Calculated properties

[r2SCAN meta-GGA] WCoAs2 [P63/mmc, No. 194]: density of states within about 0.2 eV of the Fermi level = 0.500 states/eV per atom
[r2SCAN meta-GGA] zircon-type scandium orthovanadate [I41/amd, No. 141], -3.6% uniaxial strain along [001], other dimensions held: median energy of the optical transitions = 7.036 eV, energy relative to the unstrained cell = 17.59 meV/atom, uniaxial stress, positive in tension = -13.40 GPa